{"compound": "Ga2Co3", "space_group": "No. 139", "method": "r²SCAN", "remark": "the magnetic order is undecided", "maximum magnetic moment on an individual atom [μ_B]": 1.76, "spontaneous magnetization [T]": 0.55, "magnitude of the spin polarisation P at the Fermi energy [%]": 60, "magnetic energy difference ΔE = E_other − EFM (lowest-energy other order) [meV per magnetic atom]": -3}
{"compound": "NbPd3Te3", "space_group": "P21/m", "method": "r2SCAN+rVV10", "remark": "the magnetic order is undecided", "maximum magnetic moment on an individual atom [μ_B]": 0.19, "spontaneous magnetization [T]": 0.00, "magnitude of the spin polarisation P at the Fermi energy [%]": 0.00, "magnetic energy difference ΔE = E_other − EFM (lowest-energy other order) [meV per magnetic atom]": -2}
{"compound": "Fe3MnB2", "space_group": "No. 38", "method": "r²SCAN", "maximum magnetic moment on an individual atom [μ_B]": 2.73, "spontaneous magnetization [T]": 1.93, "magnitude of the spin polarisation P at the Fermi energy [%]": 5, "magnetic energy difference ΔE = E_other − EFM (lowest-energy other order) [meV per magnetic atom]": 41}
{"compound": "YMgRu3Zn", "space_group": "R3m", "method": "r²SCAN", "remark": "the magnetic order is undecided", "maximum magnetic moment on an individual atom [μ_B]": 0.69, "spontaneous magnetization [T]": 0.22, "magnitude of the spin polarisation P at the Fermi energy [%]": 31, "magnetic energy difference ΔE = E_other − EFM (lowest-energy other order) [meV per magnetic atom]": 1}